Computed values

Task: estimate the DFT-r2SCAN result for the (001) face of ScDyTe (P4/nmm, No. 129).
Answer: surface formation energy 1.15 J/m2

Task: estimate the DFT-r2SCAN result for the (321) face of ZnBa (Pm-3m, No. 221).
Answer: surface formation energy 0.44 J/m2

Task: estimate the r2SCAN+rVV10 result for the (103) face of ThSi2-type YSi2.
Answer: surface formation energy 0.85 J/m2

Task: estimate the DFT-r2SCAN result for the (20-1) face of Ir5Co3 (C2/c, No. 15).
Answer: surface formation energy 2.27 J/m2

Task: estimate the DFT-r2SCAN result for the (01-1) face of Ni7CoSi8 (P-1, No. 2) (no spin).
Answer: surface formation energy 2.05 J/m2

Task: estimate the DFT-r2SCAN result for the (221) face of Nb3Sb2Te5 (P42/mnm, No. 136) (remark: may be polar).
Answer: surface formation energy 0.90 J/m2

Task: estimate the r2SCAN+rVV10 result for the (10-11) surface of Pb2TeSe (R-3m).
Answer: surface formation energy 0.47 J/m2

Task: estimate the DFT-r2SCAN result for the (110) surface of Fe5Ni2 (I4/mmm).
Answer: surface formation energy 2.36 J/m2

Task: estimate the DFT-r2SCAN result for the (121) face of Ag16TlB15Se32 (I-4, No. 82).
Answer: surface formation energy 0.26 J/m2

Task: estimate the r2SCAN+rVV10 result for the (001) face of Si2Te (Pmmn, No. 59).
Answer: surface formation energy 0.23 J/m2

Task: estimate the DFT-r2SCAN result for the (101) face of NbTa2B2 (P4/mbm, No. 127).
Answer: surface formation energy 3.53 J/m2

Q: What does DFT-r2SCAN give for the (115) face of Ag3Pt7 (Amm2, No. 38)?
A: The surface formation energy is 1.42 J/m2.

Q: What does DFT-r2SCAN give for the (114) surface of Y3Pt4Si4 (Immm)?
A: The surface formation energy is 1.27 J/m2.

Task: estimate the DFT-r2SCAN result for the (101) face of Zn2SiO4 (I-42d, No. 122).
Answer: surface formation energy 1.15 J/m2

Q: What does DFT-r2SCAN give for the (001) face of HgAg2GeSeS3 (Cm, No. 8) (remark: may be polar)?
A: The surface formation energy is 0.87 J/m2.

Task: estimate the DFT-r2SCAN result for the (210) surface of cubic perovskite CsCaF3 (Pm-3m).
Answer: surface formation energy 0.63 J/m2